Computed values

We ran PBEsol0 on Cu substituting for Pd in Mg2Pd3O8 (P63mc) (1 in 6) and found that its theoretical largest energy gap near the Fermi level is 1.738 eV and its theoretical energy separation between the highest filled and lowest empty states is 1.738 eV.
We ran HSE06+D3(BJ) on a neutral germanium vacancy (site 1 of 4) in Ge₂SiN₄ (Pm) (42-atom supercell) and found that its theoretical largest energy gap near the Fermi level is 1.673 eV, its theoretical energy separation between the highest filled and lowest empty states is 1.531 eV, its total spin moment ms of the cell is 4 Bohr magnetons and its highest spin magnetic moment among all atomic sites is 0.620 Bohr magnetons.